Simulation summary

Within r2SCAN, ZnIn4N4S (R3m) is found to have a lowest optical phonon at the zone centre (negative if imaginary) of 43.39 cm⁻¹.
hexagonal AuRhO2 (P63/mmc, no. 194) was studied in r2SCAN, where its lowest optical phonon at the zone centre (negative if imaginary) equals 44.89 cm⁻¹.
Within LDA, trigonal Ge3Si2C (P3m1, no. 156) (under biaxial strain of +1% in the (10-10) plane) is found to have a lowest optical phonon at the zone centre (negative if imaginary) of 75.39 cm⁻¹.
TaVNi6 (Cmmm) (+2% uniaxial strain along [100]) was studied in PET-OMAD-S (machine-learned potential), where its lowest optical phonon at the zone centre (negative if imaginary) equals 114.7 cm⁻¹.
rhombohedral In2Al5As4Bi3 (R3m, no. 160) was studied in PET-OMat-S (machine-learned potential), where its lowest optical phonon at the zone centre (negative if imaginary) equals 19.41 cm⁻¹.
Within PET-MAD-S 1.6 (machine-learned potential), Sc4YAl3N8 (R3m) is found to have a lowest optical phonon at the zone centre (negative if imaginary) of 79.49 cm⁻¹, a mean lattice thermal conductivity at 300 K of 8.353 W/(m K), a lattice thermal conductivity across the c axis at 300 K of 8.478 W/(m K), a lattice thermal conductivity along the c axis at 300 K of 8.103 W/(m K) and a mean lattice thermal conductivity at 300 K with a single isotope of each element of 8.354 W/(m K).
hexagonal CdSnSSe (P-6m2, no. 187) was studied in rev-vdW-DF2, where its lowest optical phonon at the zone centre (negative if imaginary) equals 28.74 cm⁻¹.
Within PBEsol, Ti2GaC (R3m) is found to have a lowest optical phonon at the zone centre (negative if imaginary) of 117.2 cm⁻¹, a resistivity from phonons at 300 K (in the basal plane) of 10.10 μΩ cm, a resistivity from phonons at 300 K (along c) of 85.27 μΩ cm, an electron-phonon coupling constant λ of 0.171 and an electrons' mean free path at 300 K of 12.97 nm.
Within PBEsol, rhombohedral Li2TlPBr6 (R-3, no. 148) is found to have a lowest optical phonon at the zone centre (negative if imaginary) of 33.31 cm⁻¹, a mean electronic relative permittivity of 4.881 and a long-wavelength refractive index (mean over directions) of 2.209.
orthorhombic Li2GeSe3 (Imm2, no. 44) was studied in PBEsol, where its lowest optical phonon at the zone centre (negative if imaginary) equals 38.84 cm⁻¹.
hexagonal NaIBr2 (P63/mmc, no. 194) was studied in PBEsol, where its lowest optical phonon at the zone centre (negative if imaginary) equals 11.91 cm⁻¹.
orthorhombic IrBiTe (Pca21, no. 29) was studied in r2SCAN, where its lowest optical phonon at the zone centre (negative if imaginary) equals 77.11 cm⁻¹, its mean lattice thermal conductivity at 300 K equals 11.56 W/(m K) and its mean lattice thermal conductivity at 300 K with a single isotope of each element equals 11.69 W/(m K).